The Sr_Y defect in YWN3 (space group P2_1/m) (1-in-8 replacement) was studied in r²SCAN (remark: doubtful: the cells may differ in a second way, such as a distortion that only some of them made, so their differences needn't come from the stated change), where its average distance from the dopant site to its 6 nearest neighbors equals 2.612 angstrom and its change in average atomic volume equals 1.516 %.
Within HSE06, the (0001) face of MoPt3Pd3 (space group P6_3/m) (film thickness 6.7 Å) is found to have a mean density of states in a window of roughly ±0.2 eV centred on EF of 0.360 states/eV per atom.
Within HSE06, the (100) face of Y2GaSi2 (space group Immm) (film thickness 6.0 Å) is found to have an E_vac − EF of 3.46 eV.
The In_Zn defect in Mg3Y3AgCuZn (space group P3) (1-in-6 replacement) was studied in BEEF-vdW (remark: doubtful: it includes the strain energy of another functional's geometry), where its ΔE_sub equals -0.17 eV.
MgCd5Se2Te4 (space group P3m1) was studied in r²SCAN, where its lattice parameter a equals 4.528 angstrom and its cell parameter along the c axis equals 22.18 angstrom.
Within rVV10, Hf substituting for Zr (site 2 of 2) in Zr2WMoS8 (space group Pm) (1 in 8) is found to have a mean density of states in a window of roughly ±0.4 eV centred on EF of 0.598 states/eV per atom.
Within HSE06, the Cs_Na defect in KNa2VO4 (space group I-42m) (1-in-8 replacement) is found to have a calculated maximum bandgap in the neighbourhood of the Fermi energy of 5.549 eV and a calculated energy gap between occupied and unoccupied states of 5.549 eV.
Within LDA, the (100) face of MnPt7Si2 (space group I4/mmm) (film thickness 3.9 Å) (remark: not the ground state) is found to have an E_vac − EF of 5.35 eV.
Within HSE06, the Ge_B defect in In3BN4 (space group P-43m) (1-in-8 replacement) (remark: doubtful: it includes the strain energy of another functional's geometry) is found to have a ΔE_sub of 0.14 eV.
As measured, undoped InSe (rhombohedral, R3m) has a band gap of 1.32 eV (indirect). Within HSE06+D3(BJ), the Lu_In defect (site 1 of 2) in 3R-InSe (1-in-14 replacement) is found to have a calculated maximum bandgap in the neighbourhood of the Fermi energy of 1.166 eV and a calculated energy gap between occupied and unoccupied states of 1.166 eV.
Within PBEsol, the v_Ge⁰ defect (next to 3 Si and 1 Sn) in GeSiCSn (space group Pm) (32-atom supercell, elemental reference states) is found to have an E_form of 1.34 eV.
Within HSE06, MnRh3Ga2 (space group P-3m1) is found to have a net magnetization of 0.80 μ_B/atom.
A neutral Cd vacancy (site 4 of 5) in Cd5HgS4Se2 (space group P3m1) (36-atom cell) was studied in HSE06 (remark: doubtful: the moment doesn't fit the electron count, so bands are partly filled on this k-mesh), where its calculated maximum bandgap in the neighbourhood of the Fermi energy equals 1.098 eV, its calculated energy gap between occupied and unoccupied states equals 0.000 eV, its M_tot per cell equals 1 μ_B and its largest atomic spin magnetic moment equals 0.454 μ_B.
The (110) surface of Ta5Fe (space group P4/mmm) (9.0 Å film) was studied in BEEF-vdW, where its mean density of states in a window of roughly ±0.2 eV centred on EF equals 1.054 states/eV per atom, its spin polarisation near the Fermi level equals 1.85 % and its largest atomic spin magnetic moment equals 1.081 μ_B.
Within PBEsol, the (110) face of HfTiCoIn (space group P4mm) (film thickness 6.3 Å) is found to have a mean density of states in a window of roughly ±0.2 eV centred on EF of 0.831 states/eV per atom and a largest atomic spin magnetic moment of 0.000 μ_B.
The Ge_Se defect in Ag3NO3Se (space group R3c) (1-in-4 replacement) was studied in MACE-MPA-0 (machine-learned potential), where its ΔE_sub equals -2.02 eV.
Within rev-vdW-DF2, an atomically thin sheet of CrOCl (space group Pmmn) (layer count 1) is found to have an E_vac − E_VBM of 5.82 eV.
A neutral Bi vacancy in Ga2Sn2Bi (space group I4/mmm) (25-atom cell) was studied in r²SCAN, where its mean density of states in a window of roughly ±0.4 eV centred on EF equals 0.478 states/eV per atom.
MnFe5Sn2 (space group Amm2) was studied in r²SCAN, where its mean density of states in a window of roughly ±0.4 eV centred on EF equals 0.589 states/eV per atom, its spin polarisation near the Fermi level equals -25.00 % and its largest atomic spin magnetic moment equals 3.060 μ_B.
S substituting for O in MgLa2YO (space group P4/mmm) (1 in 6) was studied in r²SCAN, where its mean density of states in a window of roughly ±0.4 eV centred on EF equals 0.833 states/eV per atom.
Sr3MgIn2 (space group P4/mmm) was studied in r²SCAN+SOC (remark: doubtful: it includes the strain energy of another functional's geometry), where its formation energy equals -0.38 eV atom⁻¹.
Tl2CrF6 (space group P-3m1) was studied in r²SCAN+rVV10 (remark: doubtful: it includes the strain energy of another functional's geometry), where its formation energy equals -2.51 eV atom⁻¹.
The v_Pb⁰ defect (next to 3 S and 3 Se) in Pb7SnS6Se2 (space group P-1) (supercell size: 32 atoms) was studied in HSE06, where its mean outward relaxation of the nearest neighbours around the defect equals 0.117 angstrom and its displacement d_max of the most displaced host atom equals 0.372 angstrom.
The (010) surface of Ti3In2Se6 (space group C2/m) (10.6 Å film) was studied in PBEsol, where its mean density of states in a window of roughly ±0.2 eV centred on EF equals 0.479 states/eV per atom.
Within r²SCAN, the (0001) surface of Sr3As2 (space group P-3m1) (13.5 Å film) is found to have a calculated minimum direct band gap of 1.531 eV.
Within HISS, the (001) face of ordered InGa0.5Al0.5Se3 (space group C2/c) (film thickness 10.5 Å) (remark: doubtful: it includes the strain energy of another functional's geometry) is found to have a specific surface energy of 0.29 J/m2.
A (110)-cut slab of GaN (~8 Å thick, outermost Ga replaced by Al) was studied in HSE06 (remark: doubtful), where its electron affinity χ equals 4.12 eV.
Within PBEsol, the Ir_Co⁰ defect (next to 12 Co) in IrCo7 (space group Fm-3m) (supercell size: 32 atoms) (remark: doubtful) is found to have a M_tot per cell of 41.37 μ_B.
The (100) face of Y2ZrP3 (space group I4/mmm) (film thickness 3.9 Å) was studied in PBEsol, where its calculated bandgap energy equals 0.00 eV.
A (10-10)-cut slab of FePt2 (~13 Å thick, outermost Fe replaced by Cr) was studied in HSE06, where its calculated bandgap energy equals 0.00 eV.
The (100) surface of NpAl4 (space group Imma) (4.4 Å film) was studied in SOGGA (remark: not the ground state; doubtful), where its net magnetization equals 0.93 μ_B/atom.
Pt4NiCo5 (space group Cmmm) was studied in PET-OMat-S (machine-learned potential), where its ΘD (elastic) equals 365.9 K.